1. Ca2AuN (Fm-3m), at 7.5 GPa: DFT (PBE) (remark: doubtful: the gap is so narrow that the bands may be inverted) reciprocal of the direction-averaged inverse hole effective mass 0.217 m_0